Calculated properties

CoPdGe4 [R-3m] by r2SCAN+rVV10 -> volume per atom 16 Å3/atom
Ba4As2BrI [R-3m] by r2SCAN -> electron effective mass m* 0.46 mₑ
TaTiNb4Si4 [P4/m], +0.5% (001) biaxial strain by PBEsol -> volume per atom 15 Å3/atom
Pd9Al2In [Immm] by PBEsol -> bulk modulus B0 184 GPa
rocksalt MgSe, under an applied pressure of 6 GPa by PBEsol -> calculated lowest direct band-gap energy E_dir 3.065 eV [experimental value: MgSe (zincblende, F-43m) at ambient pressure: band gap = 4.0 eV]
WNi8 [I4/mmm] by HISS -> calculated band gap Eg 0.0 eV
K3Tl2InO6 [C2/m] by PBEsol -> Debye temperature from elastic constants 325.9 K
Sc2NiSb [Amm2] by MACE-MPA-0 (machine-learned potential) (remark: without LO-TO splitting) -> ω_max(Γ) 210 cm⁻¹